LuNiAl2(001) surface in Cmcm, 16.9 Å film by vdW-DF-cx -> DOS near EF (about ±0.2 eV) 0.559 states/eV per atom